Calculated properties

With DD-RSH-CAM, we obtain for a vanadium-for-niobium substitution in B-Nb$_{2}$O$_{5}$ (remark: this charge state isn't settled) a nearest-neighbour V–O distance, charge state -4 of 1.94 Å and a V displacement from the ideal lattice site, charge state -4 of 0.18 Å.
Calculations on a vanadium-for-aluminum substitution in rhombohedral perovskite LaAlO$_{3}$ with DD-RSH-CAM yield a nearest-neighbour V–O distance, charge state -1 of 2.04 Å and a V displacement from the ideal lattice site, charge state -1 of 0.00 Å.